Simulation summary

When CH3NC(CH3)NCH2 on Ir(111) is calculated with rev-vdW-DF2, the shortest bond from adsorbate C to surface Ir is 2.11 Å, the shortest bond from adsorbate N to surface Ir is 2.06 Å, the longest C-N bond length within the adsorbate is 1.47 Å and the C-C bond length within the adsorbate is 1.50 Å.